Calculated properties

When bcc W(100) with a thin Al2O3 capping layer made by melt-quenching (50×10¹⁴ atoms/cm² in the layer, 2-sample average, 161 Å² lateral cell) is calculated with r2SCAN + Boltzmann transport (remark: this method missed its lab check; a learned potential made the layer; the bare face reconstructs in this cell), the complement of the specularity parameter, 1 - p (0 for specular scattering) is 0.814 and the one surface's contribution to (ρ − ρ0)d in a thick film is 15.83 μΩ cm nm. We ran rev-vdW-DF2 on subsurface interstitial O under the Ir(111) surface (the most weakly bound atom of an adsorbed layer of 10.3 O atoms/nm² (6 per cell), with the others left on the surface, most stable site 2.15 to 4.3 Å deep) (remark: this method missed its lab check on pure metals) and found that its E − E(O on surface) is 3.08 eV. We ran r²SCAN on monoclinic (P21/c) Hf0.25Zr0.75O2 with Ge on 6.25% of the cation sites (stress-free, one quasi-random Zr23Hf7Ge2O64 cell) (remark: not checked against measurements) and found that its energy above the polar orthorhombic phase (Pca2_1) is -45.4 meV per formula unit. We ran transition-state theory on rev-vdW-DF2//r2SCAN+rVV10 on the reaction O-H* + Ru(tmm)(CO)3 → O-Ru(CO)3(tmm·H)* (Ru(tmm)(CO)3 = tricarbonyl(trimethylenemethane)ruthenium) at a full inhibitor layer of (dimethylamino)trimethylsilane (bound by SiMe3(NMe2) + H* → SiC3H9* + C2H7N; 2.5 per nm²), less one molecule per cell, on amorphous HfO2 surface bearing 6.7 OH groups per nm² (at a gas pressure of 10 Pa, in a 1.19 nm² simulation cell) (remark: not checked against measurements; one patch of a glass that a learned potential made; with estimated vibrations) and found that its common logarithm of the forward reaction rate coefficient (per second, from the adsorbed state) at 250 °C is -6.2. We ran TASK on r2SCAN geometries on 3C-SiC (F-43m) with Sb on 3.12% of the Si sites (1.5×10²¹ cm⁻³) (periodic array of neutral dopants, at the undoped r2SCAN lattice, no spin-orbit coupling) (remark: not checked against measurements) and found that its EF relative to the CB edge (undoped host, equal number of excess electrons, jellium countercharge) is 0.691 eV. When the reaction Mo(MeCp)(CO)2(NO) → Mo(MeCp)(CO)(NO)* + CO (Mo(MeCp)(CO)2(NO) = dicarbonyl(methylcyclopentadienyl)(nitrosyl)molybdenum) at a full inhibitor layer of aniline (bound by aniline + OH* → C6H6N* + H2O; 4.5 per nm²), less one molecule per cell, on amorphous Al2O3 surface bearing 7.2 OH groups per nm² (at a gas pressure of 10 Pa, in a 1.11 nm² simulation cell) is calculated with transition-state theory on HSE06-D3(BJ)//r2SCAN+rVV10 (remark: not checked against measurements; a higher saddle may lie on the way; from a constrained structure, not a true saddle; one patch of a glass that a learned potential made; the constraint may raise the top; the slab has a lower form; the true top may be higher; with estimated vibrations), the log10(r_net / s⁻¹) per site at 150 °C, competing reactions neglected is -38.9, the log10(r_net / s⁻¹) per site at 250 °C, competing reactions neglected is -32.0 and the log10(r_net / s⁻¹) per site at 350 °C, competing reactions neglected is -27.3. When a S dopant on a Si site (S_Si) in 4H-silicon carbide in P6_3mc (Si(k) site, total magnetization 0 μ_B (q = +2) and 1 μ_B (q = +1)) is calculated with HSE (remark: the same atoms are lower as another defect; such values missed their lab check), the reorganisation energy λ for q = +2, starting at the q = +1 equilibrium geometry is 1.29 eV, the Huang–Rhys factor in charge state +2, starting from the geometry of charge state +1 is 17, the effective vibrational energy ħΩ of the charge +2 state along the +2/+1 configuration coordinate is 73 meV, the effective vibrational energy ħΩ of the charge +1 state along the +2/+1 configuration coordinate is 46 meV and the full width at half maximum of the emission band at 0 K for hole capture at charge +1 is 0.51 eV. When the reaction N-H* + HfCl4 → N-HfCl3* + HCl at a full inhibitor layer of CF3COOH (bound by CF3COOH + NH2* → C2O2F3* + NH3; 3.4 per nm²) on non-crystalline Si3N4 with 4.3 surface NH2 and 4.3 surface NH per square nanometer (cell footprint 1.16 nm²) is calculated with HSE06-D3(BJ)//r2SCAN+rVV10 (remark: not checked against measurements; from a constrained structure, not a true saddle; its edge-sharing tetrahedra may be unusually reactive; one patch of a glass that a learned potential made; the slab has a lower form), the ETS relative to the separated reactants is 0.40 eV, the surface reaction barrier starting from the adsorbed state is 1.43 eV and the change in transition-state energy due to the inhibitor (inhibited − uninhibited, most favorable site on each) is 1.90 eV.